[r²SCANh] Cs2NbSCl5 in I4mm: calculated least direct gap = 3.03 eV, density = 3.34 g/cm³
[r²SCAN+U] Cl4MgMn in P2_12_12: volume = 22.2 Å³ per atom
[r²SCAN+U] Co2OCl2 in Fddd: largest atomic moment = 2.51 μB, magnetisation = 0.00 T, lead of parallel spins over the best other order = -49 meV per magnetic atom
[r²SCAN+rVV10] Br3GaSi in P2/m: calculated least direct gap = 1.06 eV